With DD-PBE0 on HSE06 geometries, we obtain for a tungsten dopant on a hafnium site paired with a zirconium dopant on a hafnium site (W_Hf–Zr_Hf) in monoclinic hafnia (space group P21/c, No. 14) (charge +1, spin 1/2, about C1 symmetry, nucleus: W with 7 O at 1.91 to 2.21 Å, part of the defect and with the most spin) (remark: transition-metal guests' couplings missed their lab check; the orbital term is left out, and may be large; the isotropic part lacks core polarization) an axial hyperfine parameter b for ¹⁸³W (with A∥ = a + 2b) of 37.6 MHz.

Calculations on an aluminum dopant on a hafnium site paired with a tungsten dopant on a hafnium site (Al_Hf–W_Hf) in HZO (space group Pc, No. 7) (polar orthorhombic phase, Hf and Zr in alternate (001) planes, charge -2, spin 3/2, about C1 symmetry, nucleus: W with 6 O at 2.07 to 2.17 Å, part of the defect and with the most spin) with r2SCAN on HSE06 geometries (remark: transition-metal guests' couplings missed their lab check; the orbital term is left out, and may be large; the isotropic part lacks core polarization; in a test radical the isotropic part was over 25% off the all-electron value) yield an axial hyperfine parameter b for ¹⁸³W (with A∥ = a + 2b) of 2.76 MHz.